Calculated properties

Within PBEsol, a nanosheet of AsP is found to have an electron affinity of 4.00 eV.
Within PBE+D3, a nanosheet of InAgI4 [P2/m] (2 layers) is found to have a calculated E_g (direct) of 0.676 eV.
Within PBE, breithauptite (NiSb) [P63/mmc] is found to have an a-axis lattice constant of 3.974 Å and a lattice constant c of 5.164 Å. Experiment gives NiSb (P63/mmc) a = 3.942, c = 5.155 Å (NiAs type).
Within r2SCAN, HfTiNbN3 [Imm2] is found to have a calculated band gap of 0.00 eV.
Within LDA, Zn2PBr [P3m1] is found to have a volume per atom of 22.4 Å^3/atom.
Within CHGNet 0.3.0 (machine-learned potential), the (0001) surface plane of Co2Fe3 [R-3m] (12.3 Å film) is found to have a specific surface energy of 1.56 J m⁻².
Within MACE-MPA-0 (machine-learned potential), a neutral Ga vacancy in spinel Ga2MgO4 (28-atom cell, from the pure elements) is found to have an E_f of 9.18 eV.
The (010) surface plane of NiPdGe2 [Pmc21] (18.0 Å film) was studied in PBEsol, where its E_vac − E_F equals 4.37 eV.